According to DFT (PBEsol), ordered CuIn0.5Al0.5S2 (space group I-42m, No. 121) has an elastic constant C13 of 69.94 GPa, an elastic constant C33 of 106.8 GPa, an elastic constant C44 of 40.47 GPa, a Poisson's ratio (Hill average) of 0.340, a longitudinal speed of sound in a polycrystal of 5.403 km/s and a transverse speed of sound in a polycrystal of 2.663 km/s. At the DFT (PBEsol) level, Mn2Fe9Co (space group P-6m2, No. 187) (remark: not the ground state) shows an elastic constant C13 of 137.9 GPa, an elastic constant C33 of 598.9 GPa, an elastic constant C44 of 171.0 GPa, a largest spin moment on one atom of 0.750 μB and a Poisson's ratio (Hill average) of 0.237. According to DFT (PBEsol), SrZnBiH (space group P3m1, No. 156) has an elastic constant C13 of 21.40 GPa, an elastic constant C33 of 55.69 GPa, an elastic constant C44 of 30.53 GPa, a Poisson's ratio (Hill average) of 0.223, a longitudinal speed of sound in a polycrystal of 3.445 km/s and a transverse speed of sound in a polycrystal of 2.057 km/s. At the DFT (PBEsol) level, ScIn2N3 (space group P-3m1, No. 164) shows an elastic constant C13 of 99.57 GPa, an elastic constant C33 of 354.8 GPa, an elastic constant C44 of 91.88 GPa, a Poisson's ratio (Hill average) of 0.257, a longitudinal speed of sound in a polycrystal of 6.812 km/s and a transverse speed of sound in a polycrystal of 3.894 km/s. According to DFT (PBEsol), ordered Mg0.4Cd0.6Se0.2Te0.8 (space group R3m, No. 160) has an elastic constant C13 of 28.64 GPa, an elastic constant C33 of 65.73 GPa, an elastic constant C44 of 11.54 GPa, a Poisson's ratio (Hill average) of 0.354, a longitudinal speed of sound in a polycrystal of 3.434 km/s and a transverse speed of sound in a polycrystal of 1.632 km/s. According to DFT (PBEsol), Sc2SiTe (space group R-3m) has an elastic constant C13 of 55.60 GPa, an elastic constant C33 of 115.8 GPa, an elastic constant C44 of 59.56 GPa, a Poisson's ratio (Hill average) of 0.270, a longitudinal speed of sound in a polycrystal of 5.270 km/s and a transverse speed of sound in a polycrystal of 2.958 km/s. At the DFT (PBEsol) level, Ir3Co4Pt (space group P4mm, No. 99) shows an elastic constant C13 of 220.1 GPa, an elastic constant C33 of 374.9 GPa, an elastic constant C44 of 189.5 GPa, a largest spin moment on one atom of 1.726 μB, a Poisson's ratio (Hill average) of 0.276 and a longitudinal speed of sound in a polycrystal of 5.397 km/s. According to DFT (PBEsol), HfPd2Ag (space group P4/mmm) has an elastic constant C13 of 113.0 GPa, an elastic constant C33 of 277.1 GPa, an elastic constant C44 of 68.47 GPa and a Poisson's ratio (Hill average) of 0.352.